{"formula": "electron-attachment-induced fragmentation of vapor-phase GeHBr into GeH⁻ and neutral Br", "xc": "PBE0-D3(BJ)//ωB97X-D3(BJ)", "remark": "not checked against measurements", "0 K thermochemical threshold energy [eV]": 2.28}
{"formula": "clean W(110)", "case": "methoxo(methyl)bis(methylcyclopentadienyl)hafnium adsorbed on a full inhibitor layer of trimethoxy(propyl)silane (bound by Si(nPr)(OMe)3 → SiC5H13O2* + CH2O* + ½ H2; 2.0 per nm²), 1.48 nm² supercell, gas pressure 10 Pa", "xc": "transition-state theory on r²SCAN+rVV10", "remark": "not checked against measurements; with estimated vibrations", "log10(θ) at adsorption-desorption equilibrium for the intact molecule, 250 °C, reactions ignored": -5.0}
{"formula": "the gas-phase dissociation RhH(OAc)2⁻ → Rh(OAc)2 + H⁻", "xc": "ωB97M-V//ωB97X-D3(BJ)", "remark": "not checked against measurements", "energy change on dissociation at 0 K [eV]": 3.37}
{"formula": "a-InGaZnO4", "case": "O atom (bonded to 3 In and 1 Ga; 3.62 Å from the defect) at an O vacancy holding one H (charge +1; as H on metal; the missing O was bonded to 1 In, 1 Ga and 2 Zn; nearest metals Ga at 2.0 Å, Zn at 2.2 Å, Zn at 2.4 Å, In at 3.0 Å and Ga at 3.1 Å)", "xc": "r2SCAN meta-GGA", "remark": "not checked against measurements; a learned potential made the glass; without the cell's charged background, about 0.2 eV higher per unit of positive charge; with the core hole its sign may differ", "initial-state chemical shift of the O 1s binding energy from its mean in the defect-free film [eV]": 0.36, "O 1s binding energy shift in the initial-state approximation, relative to the same atom without the defect [eV]": -0.01}